formula; system; theory; remark; result
dissociation of adsorbed cyclo[C(CH2CH3)CH2CH2CH2CH2CH] into cyclo[C(CH2CH3)CH2CH2CH2CHCH]* and H* on Mo(111); -; optB88-vdW//rev-vdW-DF2; the same calculation in rev-vdW-DF2 missed its lab check; "ETS − EIS, with the adsorbed reactant as initial state 0.20 eV; energy of the activated complex relative to the reactant in the gas phase -1.21 eV"
the reaction SiH2N(C(CH3)(NCH3))(CH3)* → Me-amd* + SiH2* on Si-terminated IrSi(011) (axes b < a < c); Me-amd: N,N'-dimethylacetamidinate; optB88-vdW//rev-vdW-DF2; the same calculation in rev-vdW-DF2 missed its lab check; ETS − EIS, with the adsorbed reactant as initial state 0.62 eV